gaseous SnH2(CO), name: carbonyldihydridotin by ωB97M-V//ωB97X-D3(BJ) → weight of Sn-centered 5p orbitals in the fragmented anion's excess-electron orbital 100 %, r_rms of the excess-electron orbital (fragmented anion) 2.2 Å